Simulation summary

formula & space group & system & theory & remark & result \\
\hline
4H-silicon carbide & - & substitutional As impurity at the Si site next to a substitutional Be impurity at the Si site, 4H polytype, charge 0, spin 1/2, on the hexagonal site of Si and the quasi-cubic site of Si, about C1 symmetry, nucleus: Si with 4 C at 1.86 to 1.90 Å, 1.86 Å from the atom with the most spin, the 3rd highest in isotropic coupling's size of 3 such & PBEsol on HSE06 geometries & - & net spin on the atom (in its Voronoi cell) 0.007 electrons \\
HfZrO4 (HZO) & Pc, monoclinic & substitutional W impurity at the Hf site next to H in an interstitial position, polar orthorhombic phase, Hf and Zr in alternate (001) planes, charge +1, spin 1, about C1 symmetry, nucleus: Hf with 7 O at 2.04 to 2.26 Å, 3.48 Å from the atom with the most spin & PBEsol on HSE06 geometries & - & net spin on the atom (in its Voronoi cell) 0.007 electrons \\
hexagonal lanthanum oxide & - & substitutional Ni impurity at the La site, charge +1, spin 2, about Cs symmetry, nucleus: La with 7 O at 2.37 to 2.76 Å, 3.93 Å from the atom with the most spin, mean of 2 alike & PBEsol on HSE06 geometries & a lower, rearranged state exists & net spin on the atom (in its Voronoi cell) 0.007 electrons \\
monoclinic zirconia & - & substitutional Cl impurity at the O site next to a substitutional Ta impurity at the Zr site, charge +1, spin 1/2, on the O site with 3 Zr at a mean 2.09 Å, about C1 symmetry, nucleus: Ta with 6 O at 2.03 to 2.20 Å and 1 Cl at 2.37 Å, part of the defect and with the most spin & PBEsol on HSE06 geometries & - & net spin on the atom (in its Voronoi cell) 0.489 electrons \\
monoclinic hafnium oxide & - & substitutional F impurity at the O site next to a substitutional Mg impurity at the Hf site, charge 0, spin 1/2, on the O site with 3 Hf at a mean 2.08 Å, about C1 symmetry, nucleus: Hf with 7 O at 2.03 to 2.22 Å, 2.17 Å from the atom with the most spin & PBEsol on HSE06 geometries & this charge is never the stable one & net spin on the atom (in its Voronoi cell) -0.011 electrons \\
zinc-blende GaAs & F-43m & Zr on Ga's site, charge 0, spin 1/2, about D2 symmetry, nucleus: Ga with 4 As at 2.44 to 2.46 Å, 4.05 Å from the atom with the most spin, mean of 4 alike & DD-PBE0 on HSE06 geometries & - & net spin on the atom (in its Voronoi cell) 0.013 electrons \\
cubic diamond (carbon) & - & substitutional Rh dopant, charge 0, spin 1/2, about C3v symmetry, nucleus: C with 3 C at 1.49 Å and 1 Rh at 1.83 Å, with the most spin & r²SCAN on HSE06 geometries & - & net spin on the atom (in its Voronoi cell) 0.336 electrons \\
HfSiO4 (hafnium silicate) & I41/amd, tetragonal & substitutional Al impurity at the Si site next to a substitutional B impurity at the Si site, charge -1, spin 1/2, about Cs symmetry, nucleus: Si with 4 O at 1.63 to 1.64 Å, 4.15 Å from the atom with the most spin & PBEsol on HSE06 geometries & - & net spin on the atom (in its Voronoi cell) 0.000 electrons \\
alpha-quartz silica & P3221, trigonal & substitutional S impurity at the O site next to a Si monovacancy, charge -1, spin 1/2, about C1 symmetry, nucleus: Si with 4 O at 1.62 to 1.83 Å and 1 S at 2.26 Å, 2.26 Å from the atom with the most spin & r²SCAN on HSE06 geometries & this charge is never the stable one & net spin on the atom (in its Voronoi cell) 0.011 electrons \\
diamond cubic Si & Fd-3m & Pt on Si's site next to Se on Si's site, charge 0, spin 1, about C3v symmetry, nucleus: Si with 4 Si at 2.36 Å, 7.7 Å from the atom with the most spin, mean of 6 alike & HSE06 & the ground state is unsure; sensitive to the k-mesh & net spin on the atom (in its Voronoi cell) 0.013 electrons; net s spin on the atom (in its PAW sphere) 0.001 electrons; net p spin on the atom (in its PAW sphere) 0.005 electrons \\
AlN (aluminum nitride) & - & substitutional Li impurity at the Al site next to a N monovacancy, charge -2, spin 1/2, about Cs symmetry, nucleus: N with 4 Al at 1.88 to 1.90 Å, 1.9 Å from the atom with the most spin & r²SCAN on HSE06 geometries & - & net spin on the atom (in its Voronoi cell) 0.035 electrons \\
GaP (gallium phosphide) & - & substitutional Nb impurity at the Ga site, charge +1, spin 1/2, about D2d symmetry, nucleus: Ga with 4 P at 2.35 to 2.41 Å, 3.88 Å from the atom with the most spin, mean of 4 alike & PBEsol on HSE06 geometries & - & net spin on the atom (in its Voronoi cell) 0.000 electrons \\